| formula | space group | system | functional | remark | result |
|---|---|---|---|---|---|
| cation-deficient wurtzite Zn$_{0.67}$Mg$_{0.33}$O with 4.17% of cation sites vacant to compensate Sc on 8.33% of cation sites | - | no applied stress, one SQS realization with cell contents Zn$_{26}$Mg$_{16}$Sc$_{4}$O$_{48}$ | r²SCAN | not checked against measurements | v$_{L}$ along c at constant D 6.08 km/s |
| Si$_{3}$H$_{8}$* → SiH$_{3}$SiH$_{2}$SiH$_{2}$* + H* on Si-terminated CoSi$_{2}$(111) with 4.0 Cp nm⁻² preadsorbed | - | surface cell area 1.49 nm² | RPBE//rev-vdW-DF2 | the layer has a lower arrangement that the search missed; the reactant is unbound in this method, so this means little | forward barrier E$_{a}$,fwd, referenced to the adsorbed reactant 2.01 eV |
| antipolar Pbca HfO$_{2}$ (001) slab in vacuum (6 cation layers) | - | orientation indexed to a 10.0 × 5.2 × 5.0 Å cell, clean slab, 1 substitutional Si at Hf sites in each 52 Å² lateral cell, dopants in cation layer 1 from the surface | r2SCAN+rVV10 | not checked against measurements | dopant-induced mean bond-vector change of cation layer 1 (layers counted from the face near the dopants) 0.37 angstrom; dopant-induced mean bond-vector change of cation layer 2 (layers counted from the face near the dopants) 0.19 angstrom; dopant-induced mean bond-vector change of cation layer 3 (layers counted from the face near the dopants) 0.05 angstrom; dopant-induced mean bond-vector change of cation layer 4 (layers counted from the face near the dopants) 0.02 angstrom; dopant-induced mean bond-vector change of cation layer 5 (layers counted from the face near the dopants) 0.01 angstrom; dopant-induced mean bond-vector change of cation layer 6 (layers counted from the face near the dopants) 0.00 angstrom |
| rearranged form of amorphous Al2O3 with OH, after adsorbing 3.6 HF per nm² | - | removal of one surface atom as AlF3(g), 1.11 nm² cell | RPBE//r2SCAN+rVV10 | not checked against measurements; a rebuilt layer, which a real surface needn't reach; an upper bound; one patch of a glass that a learned potential made | lowest removal energy found among the sites, with any ligands supplied by the surface 2.85 eV |
| (110)-oriented CoF$_{2}$ surface | - | reaction Co(CH3)* + F* → Co vacancy + CoF(CH3)(g) at a top Co atom (originally bonded to 5 F), 1.25 nm² surface cell | HSE06-D3(BJ)//r2SCAN+rVV10 | not checked against measurements | energy cost of releasing the etch product from the surface into the gas phase 3.36 eV |
| non-crystalline In–Ga–Zn oxide with [In]:[Ga]:[Zn] = 10:1:1 | - | O atom (neighbours Ga at 1.82 Å (which has 4 O), In at 2.08 Å (4 O), In at 2.17 Å (5 O); 2.42 Å from the defect) at an O vacancy (charge +2; the missing O was bonded to 3 In and 1 Ga; nearest metals Ga at 2.2 Å, In at 2.3 Å, In at 2.8 Å and Ga at 3.9 Å) | HSE06 on r2SCAN geometries | such values missed their lab check; a learned potential made the glass; includes a lasting rearrangement of the glass | ¹⁷O quadrupolar coupling constant C_Q 6.51 MHz; η$_{Q}$ 0.05 |
| AlSb | F$\bar{4}$3m | knocked-on antimony atom, single 17.2 eV recoil along [-0.2 -1 -0.57] in a 144-atom cell at 0 K, 4-fold Al coordination, launched 29° from the vector to a bonded neighbour, initial line of flight passing 1.3 Å from the Al atom 2.3 Å ahead | r2SCAN molecular dynamics | - | primary knock-on atom (PKA) kinetic energy E$_{k}$ at a simulation time of 7.33 fs 16.45 eV; primary knock-on atom (PKA) kinetic energy E$_{k}$ at a simulation time of 11.77 fs 15.18 eV; primary knock-on atom (PKA) kinetic energy E$_{k}$ at a simulation time of 16.43 fs 13.33 eV; primary knock-on atom (PKA) kinetic energy E$_{k}$ at a simulation time of 24.08 fs 10.38 eV; primary knock-on atom (PKA) kinetic energy E$_{k}$ at a simulation time of 35.33 fs 8.05 eV; primary knock-on atom (PKA) kinetic energy E$_{k}$ at a simulation time of 50.31 fs 6.01 eV |
| the aqueous cleavage of the Ga-Sb bond of Ga(OH)2(H2O)-SbH2 (a cluster model of GaSb) by HBr | - | 3 further explicit waters, etchant at 1 mol/L, its parts already together, a path on which the metal first binds the new group | ωB97M-V/SMD//B3LYP-D4 | this method missed its lab check; includes the metal's uptake of water; the metal may hold too few waters | relative electronic energy of the pre-reactive complex (separated reactants set to zero) -97.3 kJ mol⁻¹; electronic energy of TS1 (Ga–Br bond formation) relative to the isolated reactants -79.0 kJ mol⁻¹; electronic energy of the 1st intermediate (target bond intact, non-water ligand added to the metal) minus the sum of the electronic energies of the isolated reactants -109.8 kJ mol⁻¹; electronic energy of the second transition state (hydrogen transfer) with respect to the isolated reactants 4.6 kJ mol⁻¹; electronic energy of the second intermediate (bond intact, new non-water ligand on the metal) relative to separated reactants -36.1 kJ mol⁻¹; ΔE$_{el}$ of the Ga–Sb bond-breaking transition state TS3 vs. separated reactants -28.3 kJ mol⁻¹ |
| ZnS | F$\bar{4}$3m | Ag interstitial at the Zn-core 30° Shockley partial dislocation, Burgers vector 1/6⟨112⟩, line along ⟨110⟩, glide plane (111), core structure: glide set, unreconstructed, one defect per 15.2 Å of line | r²SCAN | not checked against measurements | bulk defect level (+1/-1) above E$_{v}$ 2.66 eV |
| 2H-WSe2 (P63/mmc) with N on 1% of the Se sites (3.2×10²⁰ cm⁻³) | - | bulk layered crystal, periodic array of neutral dopants, at the undoped r2SCAN+rVV10 lattice, no spin-orbit coupling | LAK on r2SCAN+rVV10 geometries | not checked against measurements; its carriers are neither clearly free nor bound; the valence band edge is ill-defined | computed average energy above E$_{v}$ of the dopant-induced gap band in the minority-spin channel 0.15 eV; computed low-energy edge of the spin-minority impurity band (IB) in the forbidden gap, measured from the VB top 0.12 eV; computed upper edge of the minority-spin impurity band in the gap, measured from the valence band maximum 0.22 eV; band filling of the minority-spin impurity states in the gap 6 %; N character of the minority-spin in-gap impurity band 11 %; total projected weight on N's neighbors of the in-gap impurity states in the minority spin channel 14 % |
| bare (110) face of GaAs | - | F atom (bonded to B; F-B 1.34 Å) of intact adsorbed BF3, θ = 0.74 nm⁻² | HSE06 ΔSCF on r2SCAN+rVV10 geometries | its lab check passed, but had no case like this | F 1s binding energy (referenced to the vacuum level of the adsorbate-free surface, calibrated to one measured line) 690.90 eV |
| bare RuAl(110) | - | ordered monolayer of the carboxylic acid C7HF5O2 (R-COOH → RCOO* + ½ H2, R = pentafluorophenyl) | BEEF-vdW on rev-vdW-DF2 geometries | this kind of calculation missed its lab check; r2SCAN+rVV10's magnetism here may be an artefact | grafting density giving the lowest per-molecule energy (of 2.66, 3.19 and 3.99) 3.99 molecules/nm² |
| non-crystalline In–Ga–Zn oxide with [In]:[Ga]:[Zn] = 1:1:4 | - | pristine structure | r2SCAN with semicore states | such values missed their lab check; a learned potential made the glass | mean size of the quadrupole coupling C_Q of ⁶⁷Zn, highest of 6 quenched samples 23.3 MHz; 1σ scatter of the mean quadrupole coupling constant magnitude C_Q of ⁶⁷Zn over 6 quenched samples 1.7 MHz; mean size of the quadrupole coupling C_Q of ⁷¹Ga, mean over 6 quenched samples 15.9 MHz; gallium-71 mean absolute C_Q (min of 6 quenched samples) 13.3 MHz; gallium-71 mean absolute C_Q (max of 6 quenched samples) 17.2 MHz; 1σ spread in mean magnitude of C_Q for ⁷¹Ga between 6 independently quenched samples 1.5 MHz |
| amorphous Ga-Zn mixed oxide with a molar Ga-to-Zn ratio of 5:1 | - | O atom (neighbours Ga at 1.81 Å (which has 4 O), Ga at 1.93 Å (5 O), Zn at 1.97 Å (4 O); 2.85 Å from the defect) at an O vacancy (charge +2; the missing O was bonded to 2 Ga and 1 Zn; nearest metals Ga at 1.6 Å, Ga at 2.4 Å, Zn at 2.8 Å, Ga at 3.4 Å and Ga at 3.6 Å), broadening = 1 eV, energy calibrated to expt. ZnO peak | r2SCAN with half a core hole | such values missed their lab check; a learned potential made the glass | O K-edge absorption onset at a cross section of 0.25 Mb 532.64 eV; centroid energy of the O K-edge absorption spectrum between 528 and 548 eV 538.85 eV; E$_{peak}$ (O K-edge XAS, peak 1 of 3) 535.1 eV; O K-edge XAS peak position (peak 2 of 3) 539.3 eV; position of the 3rd of 3 oxygen K-edge X-ray absorption peaks 540.9 eV |
| Ga/W co-substituted rutile TiO$_{2}$ (2 Ga and 1 W per 16 f.u., each replacing one Ti) | - | most stable configuration found, relaxed to zero stress, Fmm2, undistorted rutile cell axes a ≤ b | PBEsol on r2SCAN+rVV10 geometries | this method missed its lab check | ion-clamped dielectric constant in the a direction 6.84; clamped-ion permittivity along the b axis 6.84; high-frequency dielectric constant along c 8.09 |
| InGaZnO$_{4}$ in the amorphous state | - | H atom (neighbours Ga at 1.74 Å (which has 4 O), Zn at 1.79 Å (4 O); nearest O at 2.45 and 2.48 Å) at an O vacancy holding one H (charge 0; as H on metal; the missing O was bonded to 2 In and 1 Zn; nearest metals In at 2.0 Å, In at 2.0 Å, Zn at 2.2 Å, Ga at 2.9 Å and Ga at 3.0 Å) | r²SCAN | not checked against measurements; a learned potential made the glass; it may ionize in a larger cell; this form is never the stable one in HSE06 | A$_{iso}$(¹H) 82.9 MHz; weakest principal hyperfine coupling to the hydrogen-1 nucleus 79.6 MHz; principal ¹H hyperfine coupling constant of intermediate magnitude 80.1 MHz; A$_{max}$(¹H) (hyperfine principal value of largest magnitude) 89.1 MHz |